* Mg4Ag [R-3m]: DFT (r2SCAN) L* (CIELAB colour) 96, CIELAB red-green coordinate a* 1, b* 1, chroma C* 1
* C16H14CdN2O6 [C2/c, no. 15]: r2SCAN+rVV10 average electron effective mass 8.70 m_e
* La8Ag2Sn [C2/m, no. 12]: DFT (r2SCAN) computed band gap 0.00 eV
* ScZr2Pd [I4/mmm, no. 139]: DFT (r2SCAN) R at λ = 450 nm 53 %, R at λ = 550 nm 58 %, R at λ = 633 nm 63 %, R at λ = 650 nm 64 %